Compound & Functional & Closest C(ads)–Rh(surf) contact [angstrom] & C–C bond distance in the adsorbate [angstrom] & Adsorbate C–H bond length [angstrom] \\
\hline
Rh(100) with adsorbed CHC & rev-vdW-DF2 & 2.00 & 1.37 & 1.09 \\